Calculated properties

formula	symmetry	system	method	remark	result
4H-SiC	P63mc	N on C's site next to Ti on Si's site, in its lowest form at each charge	DD-r2SCAN	not checked against measurements	ε(0/+1) − Ev 2.33 eV; pressure coefficient of the (+1/0) charge transition level with respect to the valence band edge 12 meV/GPa; pressure derivative of the (+1/0) level depth below the conduction-band minimum -9 meV/GPa
reconstructed clean monoclinic HfO₂(001) in which each replaced O then gave way to 2 F, at 0.9 per nm²	-	recoil ejection of F from the surface, kick along the outward normal to the F atom, which has 2 F-Hf bonds to the surface and is outermost, 1.06 nm² cell at 0 K	PBEsol on r2SCAN geometries	not checked against measurements	unrelaxed binding energy of F (cost of removal as a neutral atom, all atoms fixed) 7.62 eV
atomic H on Al(CH₃)-precovered (2.0 nm⁻²) Al/Rh-terminated RhAl(110)	-	1.01 nm² cell	rev-vdW-DF2	-	Bader net charge Q_ads -0.31 e; work function change upon adsorption, ΔΦ -0.05 eV; ω_max of the adsorbate (harmonic) 1130 cm⁻¹
indium gallium oxide (amorphous, 1 In per 5 Ga)	-	O atom (bonded to 1 In and 2 Ga; 2.66 Å from the defect) at an O vacancy (charge 0; the missing O was bonded to 3 Ga; nearest metals Ga at 1.5 Å, Ga at 1.7 Å, Ga at 1.9 Å, Ga at 3.6 Å and Ga at 3.6 Å)	r2SCAN meta-GGA	not checked against measurements; a learned potential made the glass; with the core hole its sign may differ	ΔEB(O 1s, initial state) with respect to the pristine-film O average -0.41 eV; ΔEB(O 1s, initial state) with respect to the same site in the defect-free cell 0.21 eV
rhombohedral lanthanum aluminate	-	Sb-for-Al substitution, net spin 1 μB at charge +1 and 0 μB at charge 0	HISS	one charge is never the lowest (negative U); such values missed their lab check	E_rel (q = +1, from the q = 0 geometry) 1.63 eV; Huang-Rhys parameter for charge state +1, from the relaxed geometry of charge state 0 65; ħω_eff, charge state q = +1, along the +1/0 configuration coordinate 22 meV; E_rel (q = 0, from the q = +1 geometry) 2.07 eV; Huang-Rhys parameter for charge state 0, from the relaxed geometry of charge state +1 50; ħω_eff, charge state q = 0, along the +1/0 configuration coordinate 38 meV
diffusion of C through the fcc Cu lattice	-	-	RPBE	the same calculation in r2SCAN missed its lab check	overall diffusion activation energy (migration plus any defect formation) 1.06 eV
amorphous In-Zn oxide (In:Zn = 5:1)	-	In atom (bonded to 5 O; 2.20 Å from the defect) at an O vacancy holding one H (charge +1; as H on metal; the missing O was bonded to 4 In; nearest metals In at 2.1 Å, In at 2.2 Å, In at 2.2 Å, In at 2.4 Å and In at 3.8 Å)	r2SCAN meta-GGA	not checked against measurements; a learned potential made the glass; includes a lasting rearrangement of the glass; without the cell's charged background, about 0.2 eV higher per unit of positive charge; with the core hole its sign may differ	ΔEB(In 1s, initial state) with respect to the pristine-film In average 0.27 eV; ΔEB(In 1s, initial state) with respect to the same site in the defect-free cell -0.26 eV
Al₂O₃ (amorphous, bare surface)	-	Zr atom (bonded to 4 Cl, and to 2 O of the surface) of intact adsorbed ZrCl4, coverage 0.90 per nm²	r2SCAN ΔSCF on r2SCAN+rVV10 geometries	its lab check passed, but had no case like this; one small patch, and a learned potential made the glass; its calibration, in a metal, may not carry over; at best metastable, as a reacted form is lower; less sure for a transition metal in a compound	Zr 3d5/2 binding energy (referenced to the vacuum level of the adsorbate-free surface, calibrated to one measured line) 188.42 eV
reaction Co(iPr-amd)2* → Co(CH3CH(CH3)NC(CH2)NCH(CH3)CH3)(iPr-amd)* + H* on Si-terminated CoSi2(111) precovered with 6.1 Co per nm²	-	1.49 nm² cell, iPr-amd: N,N'-diisopropylacetamidinate	harmonic transition-state theory on optB88-vdW//rev-vdW-DF2	the same calculation in rev-vdW-DF2 missed its lab check on clean surfaces' barriers; the program warned about an electronic state; may be too fast, as any rise to the separated fragments isn't counted	200 °C forward rate constant, log10(k/s⁻¹) 2.4; 300 °C forward rate constant, log10(k/s⁻¹) 4.0; 400 °C forward rate constant, log10(k/s⁻¹) 5.2; log10 of the reactive uptake coefficient per gas-surface collision at T = 300 °C 0.0
a Ga dangling bond (backed by two As and one O) near the interface of Al2O3 on cation-terminated In0.5Ga0.5As(001)	-	0.5 Å into the In0.5Ga0.5As from interface 1, the upper cation-terminated (001) face of In0.5Ga0.5As against Al2O3, total charge 0, reaction: Ga-H + HF → Ga-F + H2	HSE06 hybrid DFT	one path at one site in one model; not checked against measurements	initial-state energy relative to the isolated neutral passivated site and gas-phase HF -0.19 eV; transition-state energy ETS referenced to the isolated neutral passivated dangling bond and HF(g) 0.28 eV; ΔE of the final state (reference: passivated site alone at q = 0 and free HF) -0.67 eV; asymptotic reaction energy (separated reactants to separated products) -0.76 eV
pristine aluminum (111) substrate	-	surface Al atom (bonded to 6 Al, and to C and Co of the adsorbate; 0.3 Å above the adsorbate-free surface's top heavy atom) beside the adsorbed product of the step Co(C5H5)(CO)* → Co(C5H5)* + CO* (earlier: CoCp(CO)2 dissociates at its bond to CO), coverage 0.91 per nm²	r2SCAN+rVV10	the product may have lower forms	shortest Al–Al bond 2.68 Å; longest Al-Al bond distance 2.98 Å; length of the Al-C bond to the adsorbed species 2.16 Å; length of the Al-Co bond to the adsorbed species 2.61 Å
GeSi₃	No. 115	Ir-for-Si substitution, an ordered alloy, on the 1c site with 4 Si neighbours at a mean 2.36 Å	DD-RSH-CAM	spin-orbit coupling matters here, and is left out; less sure for a partly filled d or f shell; a charge may not be stable; this method missed its lab check	Ec − ε(−1/0) 0.18 eV
MgF2(110)	-	reaction Mg(CF3COO)* + F* + CF3COOH(g) → Mg(CF3COO)2* + HF(g) at a top Mg atom (originally bonded to 5 F), 1.58 nm² cell	ωB97M-V//r2SCAN+rVV10	not checked against measurements; a state may be metastable	reaction energy of ligand uptake 0.15 eV
gallium zinc oxide (amorphous, 1 Ga per 1 Zn)	-	O atom (bonded to 2 Ga and 2 Zn; to 2 Ga and 1 Zn without the defect; 2.99 Å from the defect) at an O vacancy holding one H (charge +1; as H on metal; the missing O was bonded to 2 Ga and 1 Zn; nearest metals Ga at 1.8 Å, Ga at 2.7 Å, Zn at 3.0 Å, Zn at 3.5 Å and Ga at 3.6 Å)	r2SCAN meta-GGA	such values missed their lab check; a learned potential made the glass	NQCC C_Q for ¹⁷O 2.50 MHz; EFG asymmetry parameter η 0.54
monoclinic (P21/c) Hf0.5Zr0.5O2 with Sr on 3.12% of the cation sites, compensating vacancies on 1.56% of the O sites and uncompensated vacancies on 3.12% of the O sites	-	stress-free, one quasi-random Zr16Hf15SrO61 cell	HSE06 hybrid DFT	not checked against measurements	shortest cell edge in the pseudocubic setting 5.142 Å; intermediate pseudocubic lattice constant 5.195 Å; length of the longest pseudocubic cell edge 5.310 Å
S in place of one Zr atom 4.6 Å below the Si-terminated ZrSi2(021) surface	-	axes c < a < b, S relaxes off the site	BEEF-vdW on rescaled rev-vdW-DF2 geometries	the same calculation in rev-vdW-DF2 missed its lab check on pure metals	S_Zr defect formation energy with chemical potentials from gas-phase H₂S minus H₂ for S and the elemental solid for Zr 4.18 eV
Si(100)-(2×1), with one H on each dimer atom	-	reaction Si-H* + Ta(OEt)5 → Si-Ta(OEt)4* + EtOH (ligand exchange on a hydrogen-ended surface), 1.18 nm² cell	HSE06-D3(BJ)//r2SCAN+rVV10 with a ωB97M-V cluster correction	not checked against measurements	adsorption energy E_ads of the reactant (negative = exothermic) -0.95 eV; ΔE_rxn (separated reactants → separated products) 0.25 eV; E(adsorbed products before desorption) − E(separated reactants) -0.31 eV; energy change on desorption of the product molecule (adsorbed → gas) 0.56 eV
Ru2Al3	I4/mmm	In on Ru's site, rich limits set by the pure elements or spontaneous vacancies, ignoring other compounds	optB86b-vdW on r2SCAN geometries	not checked against measurements	heat of solution of bulk indium at the Ru-rich limit 2.49 eV; heat of solution of bulk indium at the Al-rich limit 0.82 eV
initially bare InP(110), after adsorbing 8.2 I per nm²	-	1.47 nm² cell	r2SCAN+rVV10	a rebuilt layer, which a real surface needn't reach; this method missed its lab check on level shifts	valence-band maximum (VBM) of the upper half-slab on the absolute vacuum scale -6.67 eV; conduction band edge of the slab's upper half on the absolute (vacuum) scale -5.51 eV
Al at the coincidence interface of Ir(111) with Al-terminated α-Al2O3(0001)	-	one solute atom per 0.77 nm², matched at 3:1 surface cells, rotated by 30°, Al2O3 strained by -1.1% and -1.1%	r2SCAN meta-GGA	not checked against measurements; an idealized interface, with no sites tried inside the Al2O3; the cell's two interfaces act on each other across the thin layer	solute segregation energy to the lowest-energy site from a substitutional site in bulk Ir (negative if bound) -0.96 eV
Al₄Sb₃As	No. 215	Ba-for-Al substitution, an ordered alloy	G₀W₀@r2SCAN + r2SCAN+rVV10 relaxation energies	spin-orbit coupling matters here, and is left out; not converged with the cell's size; not checked against measurements	ε(−1/0) − Ev 0.66 eV
gaseous FeOBr2	-	name: dibromooxoiron	binary-encounter-Bethe (BEB) theory on G0W0 levels//ωB97X-D3(BJ)	not checked against measurements	total electron-impact ionization cross section Q_ion(12 eV) 0.356 Å²; total electron-impact ionization cross section Q_ion(15 eV) 2.15 Å²; total electron-impact ionization cross section Q_ion(20 eV) 5.10 Å²; total electron-impact ionization cross section Q_ion(30 eV) 8.89 Å²; total electron-impact ionization cross section Q_ion(50 eV) 12.0 Å²; total electron-impact ionization cross section Q_ion(70 eV) 12.6 Å²
indium zinc oxide (amorphous, 1 In per 2 Zn)	-	O atom (bonded to 1 In and 2 Zn; 2.96 Å from the defect) at an O vacancy holding one H (charge +1; as H on metal; the missing O was bonded to 2 In and 2 Zn; nearest metals Zn at 1.9 Å, In at 2.3 Å, Zn at 2.6 Å, In at 2.7 Å and Zn at 3.1 Å)	r2SCAN meta-GGA	not checked against measurements; a learned potential made the glass; without the cell's charged background, about 0.2 eV higher per unit of positive charge; with the core hole its sign may differ	ΔEB(O 1s, initial state) with respect to the pristine-film O average 0.00 eV; ΔEB(O 1s, initial state) with respect to the same site in the defect-free cell 0.01 eV
the reaction SiH3* → SiH2* + H* on Pt(111)	-	-	harmonic transition-state theory on RPBE//rev-vdW-DF2	the saddle is mainly another motion than the bond's breaking	200 °C forward rate constant, log10(k/s⁻¹) 11.8; 300 °C forward rate constant, log10(k/s⁻¹) 11.8; 400 °C forward rate constant, log10(k/s⁻¹) 11.8; log10(k_rev/s⁻¹) at 300 °C, per site at unit coverages 4.4
indium gallium zinc oxide	No. 160	K-for-In substitution, ordered model, charge -2, no free-carrier scattering, 1e20 defects/cm³, averaged over directions	PBEsol (partly with r2SCAN force constants) + T-matrix and Boltzmann transport	the same calculation in r2SCAN missed its lab check on dopants that give free carriers; the defect's scattering is probably a little low; the real, disordered material conducts heat much less well; probably a little high, from the phonon mesh	relative decrease in lattice thermal conductivity κL at 300 K 14 %; extra thermal resistivity at T = 300 K 6.9 m K/kW
the reaction AlH(CH3)Cl* → AlH(CH3)* + Cl* on Al/Cu-terminated θ-CuAl2(101)	-	-	harmonic transition-state theory on r2SCAN+rVV10//rev-vdW-DF2	the same calculation in rev-vdW-DF2 missed its lab check on barriers	200 °C forward rate constant, log10(k/s⁻¹) 12.6; 300 °C forward rate constant, log10(k/s⁻¹) 12.7; 400 °C forward rate constant, log10(k/s⁻¹) 12.7; log10(k_rev/s⁻¹) at 300 °C, per site at unit coverages 11.3; log10 of the reactive uptake coefficient per gas-surface collision at T = 300 °C 0.0
(101) face of α-cristobalite (SiO₂) bearing 4.9 single silanols (≡Si–OH) per square nanometre	-	reaction OH* + phenol → OPh* + H2O (surface group's replacement), 1.63 nm² cell	HSE06-D3(BJ)//r2SCAN+rVV10	not checked against measurements	activation energy from the adsorbed state 1.62 eV; relative energy of the TS (separated reactants = 0) 0.61 eV; E(TS) − E(adsorbed products) 1.14 eV
rutile GeO₂ (P42/mnm) doped with Nb on 2.08% of the Ge sites (7.5×10²⁰ cm⁻³)	-	periodic array of neutral dopants, at the undoped r2SCAN lattice, no spin-orbit coupling	TASK on r2SCAN geometries	not checked against measurements	mean energy of the minority-spin Nb d level in the conduction band relative to the VBM 5.15 eV; lower edge of the minority-spin Nb d resonance in the conduction band relative to the valence band maximum 4.85 eV; upper band edge of the Nb d level (minority spin) in the CB above the VB edge 5.44 eV; occupancy of the minority-spin Nb d level in the conduction band 0.0 %; Nb weight of the minority-spin Nb d level in the CB 66 %
(001)-oriented polar orthorhombic Hf₀.₅Zr₀.₅O₂ (space group Pca2_1) between short-circuited titanium-terminated TiN(111) electrodes	-	8 cation planes thick, ordered alloy, rock-salt TiN strained to fit the film, abrupt single-domain model, polarization counted from cubic fluorite, with Ta in place of the metal of the electrode's first plane at its top interface, polarized away from the top interface	RPBE on r2SCAN+rVV10 geometries	the same calculation in HSE06 missed its lab check; the film became distorted at an interface	electron injection barrier at the electrode from which the polarization points away 0.86 eV; n-type Schottky barrier with polarisation pointing towards the interface 0.33 eV; p-type SBH (polarization away from the interface) 3.27 eV; hole Schottky barrier height with polarization pointing toward the interface 3.80 eV
hydroxylated wurtzite ZnO(101̄0) bearing terminal OH, bridging OH and H₂O at 3.0, 3.0 and 3.0 per nm² respectively	-	Si atom (in C3H9Si; bonded to 3 C, and to O of the surface) of the adsorbed product of the step O-H* + SiMe3(NMe2) → O-SiMe3* + HNMe2, coverage 0.75 per nm²	r2SCAN ΔSCF on r2SCAN+rVV10 geometries	not checked against measurements; the product may have lower forms	Si 2p3/2 core-electron binding energy shift (ΔCEBE) from Si attached to N and 3 C in an isolated Me3SiNMe2 molecule -0.81 eV; initial-state Si 2p3/2 core-level shift vs. Si bonded to N and 3 C in gas-phase Me3SiNMe2 0.02 eV; ΔEFS(Si 2p3/2) relative to Si bonded to N and 3 C in gaseous (dimethylamino)trimethylsilane -0.83 eV
zinc-blende GaP	F-43m	Os on Ga's site, charge 0, spin 1/2, about C3v symmetry, nucleus: P with 4 Ga at 2.36 Å, 5.88 Å from the atom with the most spin, mean of 3 alike	DD-PBE0 on HSE06 geometries	-	Voronoi spin population of the atom 0.012 electrons
elementary step SiH₂I₂* → SiHI₂* + H* on the Si termination of Mo₃Si(110) at 7.4 nm⁻² Br precoverage	-	1.35 nm² cell	harmonic transition-state theory on optB88-vdW//rev-vdW-DF2	the same calculation in rev-vdW-DF2 missed its lab check on clean surfaces' barriers; the layer rearranges into a higher form than its reference, and a lower one may exist; any barrier to entering the layer is left out; only an estimate, as no saddle converged	log10 γ (reaction probability per gas-phase collision with the surface, no blocking by the layer, 300 °C) -9.6